DFT results

r²SCAN gives CsAlSe2 (C2/c) a conduction-band effective mass of 0.29 m₀.

optB88-vdW gives SrPbSe2 (R-3m) a conduction-band effective mass of 0.22 m₀.

r2SCAN+D3(BJ) gives ordered Mg2Si0.5Ge0.5O4 (P3m1) a conduction-band effective mass of 0.43 m₀.

SG4 predicts that Sn2Ge2RuP4 (P1) has a conduction-band effective mass of 0.17 m₀.

r²SCAN gives Na2YLiI5Br (P1) a conduction-band effective mass of 1.92 m₀.

HSE06+D3(BJ) gives Sb2Sc2Se3STe2 (Cm) a conduction-band effective mass of 0.51 m₀.

TASK gives ordered AlAs0.5Sb0.5 (Pmm2) a conduction-band effective mass of 0.30 m₀.

r²SCAN gives MgPbCdO2ICl (Cm) (remark: doubtful) a conduction-band effective mass of 0.68 m₀.

BEEF-vdW gives Cd6ZnTe7 (R3m) a conduction-band effective mass of 0.07 m₀.